First-principles data

With r2SCAN+rVV10, we obtain for Fm-3m NaBr(100) on Fm-3m LaP(100), fit 2 an interface separation energy of 0.504 J m⁻², a shortest distance across the interface of 2.88 Å and an interface dipole (ID) of -0.280 eV.
With r2SCAN+rVV10, we obtain for the AlSb(110)/In4Te3(010) interface an interface separation energy of 0.485 J m⁻², a shortest distance across the interface of 2.66 Å and an interface dipole (ID) of 0.189 eV.
Calculations on the Li2O(111)/NiBr2(0001) interface with r2SCAN+rVV10 yield an interface separation energy of 0.289 J m⁻², a shortest distance across the interface of 2.79 Å and an interface dipole (ID) of -1.02 eV.
With r²SCAN, we obtain for Ta2SiC (P63/mmc) a modulus of rigidity (G) of 121 GPa and an elastic modulus (E) of 310 GPa.
Calculations on the Fe(100)/ScF3(100) interface, coincidence cell 2 with r2SCAN+rVV10 (remark: this method failed a lab check: work of separation) yield an interface separation energy of 0.558 J m⁻².
Calculations on Fm-3m RbI(110) on Pnma BaI2(100), fit 2 with r2SCAN+rVV10 with HSE06 band edges yield a valence band offset Ev(RbI) − Ev(BaI2) of -0.121 eV and a conduction band offset Ec(RbI) − Ec(BaI2) of 0.588 eV.
Calculations on C2/m NbSb2(001) on F-43m ZnS(100), fit 2 with r2SCAN+rVV10 yield a shortest distance across the interface of 2.40 Å and an interface dipole (ID) of -2.70 eV.
With r2SCAN+rVV10 with HSE06 band edges, we obtain for a LiCl(100)/MgSiAs2(001) junction a valence band offset Ev(LiCl) − Ev(MgSiAs2) of -3.94 eV and a conduction band offset Ec(LiCl) − Ec(MgSiAs2) of 2.20 eV.
Calculations on Fm-3m KCl(100) on Fm-3m PbSe(100), fit 2 with r2SCAN+rVV10 yield an interface separation energy of 0.255 J m⁻², a shortest distance across the interface of 3.21 Å and an interface dipole (ID) of -0.321 eV.
Calculations on the Cu3Sn(100)/K2Se(111) interface with r2SCAN+rVV10 yield a shortest distance across the interface of 2.89 Å and an interface dipole (ID) of 2.45 eV.
Calculations on the MgF2(101)/cubic CdSe(110) interface, coincidence cell 2 with r2SCAN+rVV10 yield an interface separation energy of 0.281 J m⁻², a shortest distance across the interface of 2.40 Å and an interface dipole (ID) of -0.116 eV.
Calculations on boron carbide (P-1) with r²SCAN yield an electronic part of the relative permittivity at the r²SCAN level of 6.78.
Calculations on Sn3Ca4Ge (Pmm2) with PBEsol yield a ΔEf of -0.68 eV per atom.
With r²SCAN, we obtain for TiTaV3Al2C3 (R3m) a ΔEf of -0.66 eV per atom.
With r²SCAN, we obtain for MoHfC2 (P6_3/mmc) a net magnetization of 0.00 Bohr magnetons per atom.
With HSE06 with r2SCAN's spin-orbit shift, we obtain for a MoSSe/ZrSSe van der Waals heterostructure a computed band gap Eg of ZrSSe of 1.38 eV and a computed band gap Eg of MoSSe of 1.94 eV.
With r²SCAN, we obtain for amorphous Y0.6Si0.4O1.7 deposited on GaN (remark: a learned potential made the glass) a mass density of the insulator of 4.06 g/cm³ and a high-frequency dielectric constant of the insulator of 3.13.
With r²SCAN, we obtain for VWB3 (Cmcm) a V/N of 8.8 A^3/atom.
With r²SCAN, we obtain for an amorphous SiO2/HfO2 gate stack with 50% Cs–50% Na oxide dipole layer (remark: a learned potential made the glass) an additional thickness of 2.77 Å and a relative energy per cation (crystalline oxide = 0) of -1.46 eV.
With r2SCAN+rVV10 with HSE06 band edges, we obtain for an AcH2(111) contact to SrF2(111) (remark: this method failed a lab check: a barrier's change between two metals on one substrate) a ΦBn of 1.43 eV and a ΦBp of 7.64 eV.
Calculations on PbGe7O16 (Cmmm) (carriers: electrons) with HSE06 yield a minimum eigenvalue of the electron effective mass tensor at the HSE06 level of 0.24 mₑ, an effective mass m* of electrons along the axis of largest mass from the HSE06 hybrid functional of 0.30 mₑ, a HSE06 electron DOS mass of 0.26 mₑ, an assured DOS mass md* for electrons from HSE06 of 0.26 mₑ, a Nv*K* (electrons, HSE06) of 1 and an assured n-type complexity factor calculated with the HSE06 hybrid functional of 1.
Calculations on the CaF2(110)/SiGe(110) interface, coincidence cell 2 with r2SCAN+rVV10 yield an interface separation energy of 0.613 J m⁻², a shortest distance across the interface of 1.68 Å and an interface dipole (ID) of -2.10 eV.
Calculations on CdCaAsF (P4/nmm) with r2SCAN+rVV10 yield a ΔEf of -1.99 eV per atom.
With r²SCAN, we obtain for ZrGe2N4 (P-3m1) a bulk modulus B0 of 99 GPa.
Calculations on a BiBrTe/HfNBr van der Waals heterostructure with r2SCAN+rVV10 with HSE06 band edges (remark: this method failed a lab check: barrier for holes) yield a valence band offset Ev(HfNBr) − Ev(BiBrTe) of -1.09 eV.
With HSE06 with spin–orbit coupling, we obtain for the interface of InGaAs (In content 31.25%) with In0.25Al0.6875Ga0.0625As on a (001) In0.25Al0.75As substrate a conduction band offset Ec(In0.25Al0.6875Ga0.0625As) − Ec(In0.3125Ga0.6875As) of 0.732 eV, a valence band offset Ev(In0.3125Ga0.6875As) − Ev(In0.25Al0.6875Ga0.0625As) of 0.387 eV, a computed band gap Eg of In0.3125Ga0.6875As of 0.801 eV and a computed band gap Eg of In0.25Al0.6875Ga0.0625As of 1.92 eV.
With r²SCAN, we obtain for Ti2Zr2ZnCa3O12 (P4_2/n) a computed minimum direct band gap of 2.73 eV.
With r2SCAN+rVV10, we obtain for the TeO2(101)/SrSi6N8(100) interface an interface separation energy of 2.00 J m⁻², a shortest distance across the interface of 1.62 Å and an interface dipole (ID) of -0.352 eV.
With r2SCAN+rVV10 with HSE06 band edges, we obtain for Pm-3m Sc3InN(111) on P63mc AlN(0001)B, fit 2 (remark: this method failed a lab check: a barrier's change between two metals on one substrate) a ΦBn of 1.29 eV and a ΦBp of 4.36 eV.
With r²SCAN, we obtain for alpha-zinc phosphide (P4_2/nmc) a ΔEf of -0.28 eV per atom. When it is measured, the formation enthalpy is -38 kcal/mol (298 K).
Calculations on a Ti3AlN(100) contact to ScF3(100) with r2SCAN+rVV10 with HSE06 band edges (remark: this method failed a lab check: a barrier's change between two metals on one substrate) yield a ΦBn of 2.28 eV and a ΦBp of 6.51 eV.
With r2SCAN with HSE06 band edges, we obtain for a TaSi2/BeTe(110) Schottky junction (remark: this method failed a lab check: a barrier's change between two contacts on one III–V crystal; this method failed a lab check: a barrier's change between two nitrides or other such compounds on Si or Ge) a ΦBn of 1.59 eV and a ΦBp of 0.823 eV.